Computed values

Ga2GeTe (I-42d, #122); r2SCAN meta-GGA; ρ: 5.32 g cm⁻³; cohesive energy of the solid: 3.20 eV per atom
Nb3FeBi2O12 (Pc, #7); r2SCAN+U; ρ: 6.88 g cm⁻³
Ga3Ni2Ca3 (Cmcm, #63); r2SCAN meta-GGA; ρ: 4.49 g cm⁻³; energy above the convex hull of competing phases: 41 meV per atom; cohesive energy of the solid: 3.46 eV per atom; D(E_F): 0.47 per eV per atom
Ti2GeC MAX phase (P63/mmc, #194); r2SCAN meta-GGA; ρ: 5.63 g cm⁻³; cohesive energy of the solid: 6.10 eV per atom; D(E_F): 0.392 per eV per atom; vs measured: density 5.68 g/cm³ (theoretical density from lattice parameters)
GaGeAs (P3m1, #156); r2SCAN+rVV10; ρ: 5.32 g cm⁻³; energy above the convex hull of competing phases: 29 meV per atom; cohesive energy of the solid: 3.65 eV per atom
Cr3N (C2221, #20); r2SCAN meta-GGA; ρ: 6.14 g cm⁻³; energy above the convex hull of competing phases: 162 meV per atom; cohesive energy of the solid: 4.08 eV per atom; D(E_F): 0.41 per eV per atom
ordered Mg0.25Zn0.75O (R3m, #160); r2SCAN meta-GGA; ρ: 5.00 g cm⁻³; energy above the convex hull of competing phases: 40 meV per atom; cohesive energy of the solid: 4.12 eV per atom
Ga3CaNaP4 (P2221, #17); r2SCAN meta-GGA; ρ: 3.54 g cm⁻³; cohesive energy of the solid: 3.43 eV per atom
Hf7SnO16 (I-4m2); DFT (PBEsol); ρ: 10.25 g cm⁻³; energy above the convex hull of competing phases: 55 meV per atom
CoTiLiSi (F-43m, #216); r2SCAN meta-GGA; ρ: 5.08 g cm⁻³; energy above the convex hull of competing phases: -16 meV per atom; cohesive energy of the solid: 4.50 eV per atom
Sc2YO4 (Cmcm, #63); DFT (PBEsol); ρ: 4.95 g cm⁻³; energy above the convex hull of competing phases: 11 meV per atom; D(E_F): 0.15 per eV per atom
As2TeS2 (C2); r2SCAN+rVV10; ρ: 4.29 g cm⁻³; energy above the convex hull of competing phases: 22 meV per atom; cohesive energy of the solid: 3.06 eV per atom